DFT results

Q: What does HSE06 give for the (11-20) surface of C40 VSi2 [P6222] (9.8 Å film)?
A: The work function Φ is 4.40 eV.
As measured, VSi2 (P6222) has a work function of 3.2 eV (298 K).

Task: estimate the HSE06 result for a (010)-oriented Pd3Co3Fe surface [Imm2] (7.1 Å thick film).
Answer: work function Φ 4.32 eV

Task: estimate the LDA result for a (110)-oriented slab of InPd2Zr (around 7 Å in thickness).
Answer: work function Φ 4.23 eV

Q: What does r²SCAN give for a two-dimensional (2D) nanosheet of Mo2ZrSe4Te2 [Cm] (2 monolayers) (remark: doubtful)?
A: The work function Φ is 5.08 eV.

Task: estimate the r²SCAN result for the (100) surface of Ag2Zn8Ga [C2/m] (6.7 Å film).
Answer: work function Φ 4.42 eV

Task: estimate the PBEsol result for a (110) film of LaO (about 10 Å thick).
Answer: work function Φ 2.29 eV

Q: What does HSE06 give for the (11-20) surface of Ru2CoNi [R-3m] (6.5 Å film) (remark: doubtful)?
A: The work function Φ is 4.33 eV.

Q: What does HSE06 give for a (001)-oriented InCu2 surface [Cmcm] (6.4 Å thick film)?
A: The work function Φ is 4.32 eV.

Task: estimate the SOGGA result for the (100) surface of Zr2Co2Al [P4/mbm] (3.4 Å film).
Answer: work function Φ 3.20 eV

Task: estimate the PBEsol result for a (001)-oriented ZnNi4O5 surface [Immm] (21.9 Å thick film) (remark: not the ground state; doubtful: the cells may be in different spin or electronic states, so their differences needn't come from the stated change).
Answer: work function Φ 4.60 eV

Q: What does HISS give for a (100)-oriented slab of InPd7 (~8 Å thick, outermost In replaced by Al)?
A: The work function Φ is 5.08 eV.

Task: estimate the r²SCAN result for a (010)-oriented Pt2ScSi surface [Cmcm] (14.6 Å thick film).
Answer: work function Φ 3.63 eV

Task: estimate the r²SCAN result for a (100)-oriented AlTa4Si surface [I422] (9.3 Å thick film).
Answer: work function Φ 3.74 eV

Task: estimate the r²SCAN result for the (100) surface of WAlO4 [Cmmm] (6.3 Å film).
Answer: work function Φ 7.05 eV

Task: estimate the r2SCAN+SOC result for a (100)-oriented GaCuSrN surface [P4/nmm] (11.2 Å thick film).
Answer: work function Φ 2.70 eV

Task: estimate the PBEsol result for the (010) surface of TaPt5 [Cmmm] (5.9 Å film).
Answer: work function Φ 5.04 eV

Task: estimate the rev-vdW-DF2 result for a (10-11)-oriented Mo4Ti surface [R-3m] (11.0 Å thick film).
Answer: work function Φ 3.86 eV

Task: estimate the PBEsol result for a (11-20)-oriented PbCdEu surface [P63mc] (5.0 Å thick film).
Answer: work function Φ 3.56 eV

Task: estimate the PBEsol result for a (100)-oriented GaSc surface [Cmcm] (15.8 Å thick film).
Answer: work function Φ 3.63 eV

Q: What does r²SCAN give for a (10-10)-oriented Cu3Sr surface [P63/mmc] (10.8 Å thick film)?
A: The work function Φ is 3.41 eV.

Task: estimate the rMS-RPBEl result for a (110)-oriented CoSnGe surface [F-43m] (18.7 Å thick film).
Answer: work function Φ 4.40 eV

Q: What does r²SCAN give for the (110) surface of Fe4ZnGa [C2/m] (10.5 Å film)?
A: The work function Φ is 3.73 eV.

Task: estimate the PBEsol result for a (11-20)-oriented Ta3AsP2 surface [P-6m2] (9.9 Å thick film).
Answer: work function Φ 4.28 eV

Task: estimate the r2SCAN+D3(BJ) result for a sheet of Hf3Ta2Se10 [C2/m] (1 layer).
Answer: work function Φ 5.28 eV